DFT results

Compound & Symmetry & Theory & Average volume per atom [A^3/atom] \\
\hline
MgZr$_3$Ru$_2$ & P4/mmm & DFT-r2SCAN & 19 \\